| formula | symmetry | method | average distance from the Hf site to its 6 nearest neighbors [Å] |
|---|---|---|---|
| Hf2S3Se | C2/m | rev-vdW-DF2 | 2.576 |
| Hf₂Pt₃SSe₉ | Cm, monoclinic | HSE06+D3 | 2.632 |
| Hf₂InTe₄ | P2/m, monoclinic | r²SCAN | 2.898 |
| ordered Ti₀.₅Hf₀.₅SnS₄ | P2/m, monoclinic | r2SCAN+D3(BJ) | 2.544 |